With PBEsol, we obtain for a substitutional Zr impurity at the Ti site in Ti2Rh6B (Fm-3m, cubic) (substituted fraction x = 1/8) a substitutional energy of -0.55 eV.